HSE06 on r2SCAN geometries run on a-In-Ga-O (cation ratio In:Ga = 1:1), O atom (of a hydroxyl; neighbours Ga at 2.10 Å (which has 5 O), In at 2.19 Å (6 O), In at 2.28 Å (6 O); H at 0.975 Å; 0.98 Å from the defect) at interstitial H (charge +1; as a hydroxyl; nearest metals In at 2.5 Å, Ga at 2.7 Å, In at 2.7 Å, In at 2.8 Å and Ga at 2.9 Å) (remark: such values missed their lab check; a learned potential made the glass) finished: quadrupole coupling C_Q of ¹⁷O = -5.32 MHz, field-gradient asymmetry η = 0.60
LAK on r2SCAN geometries run on a-In-Ga-O (cation ratio In:Ga = 1:5), O atom (bonded to 1 In and 2 Ga; 3.40 Å from the defect) at an O vacancy holding two H (charge +2; as one H on metal and a hydroxyl; the missing O was bonded to 3 Ga; nearest metals Ga at 1.9 Å, Ga at 1.9 Å, Ga at 3.1 Å, Ga at 3.8 Å and Ga at 3.9 Å) (remark: such values missed their lab check; a learned potential made the glass) finished: quadrupole coupling C_Q of ¹⁷O = 6.06 MHz
DFT (r2SCAN) run on a-In-Zn-O (cation ratio In:Zn = 1:2), O atom (bonded to 3 In and 1 Zn; to 2 In and 2 Zn without the defect; 1.91 Å from the defect) at an O vacancy holding two H (charge 0; as two H on metals; the missing O was bonded to 1 In and 3 Zn; nearest metals Zn at 1.8 Å, In at 1.8 Å, Zn at 2.2 Å, Zn at 2.7 Å and In at 3.2 Å) (remark: such values missed their lab check; a learned potential made the glass; the sign means little, as η is near 1) finished: quadrupole coupling C_Q of ¹⁷O = -2.40 MHz, field-gradient asymmetry η = 0.91
LAK on r2SCAN geometries run on a-Ga-Zn-O (cation ratio Ga:Zn = 1:2), O atom (bonded to 1 Ga and 2 Zn; to 1 Ga and 3 Zn without the defect; 2.79 Å from the defect) at an O vacancy with one H 3.9 Å away (charge -1; as H on metal; the missing O was bonded to 4 Zn; the metals nearest to the vacant site are Zn at 1.6 Å, Zn at 1.8 Å, Zn at 1.9 Å, Zn at 2.1 Å and Zn at 2.9 Å) (remark: such values missed their lab check; a learned potential made the glass; it may ionize in a larger cell; metals trap two of the electrons, and in HSE06 such forms are almost never as stable as charge +1) finished: quadrupole coupling C_Q of ¹⁷O = 4.00 MHz